ordered In0.5GaAl0.5O3 (R3, rhombohedral), (0001)-plane biaxial strain: -1.5%, cell clamped out of plane
functional: PBE
elastic strain energy: 7.985 meV per atom
⟨σ∥⟩ (tension positive): -7.980 GPa